First-principles data

DFT-HSE06 predicts that Ca on Al's site next to Ge on Al's site in wurtzite AlN [P63mc] (charge +1, spin 1/2, about C1 symmetry, nucleus: Al with 4 N at 1.86 to 1.90 Å, 1.9 Å from the atom with the most spin, the lower in isotropic coupling's size of 2 such) (remark: the isotropic part lacks core polarization) has an isotropic hyperfine parameter a for ²⁷Al of -27.4 MHz and a ²⁷Al anisotropic hyperfine constant b (A∥ = a + 2b) of 0.81 MHz.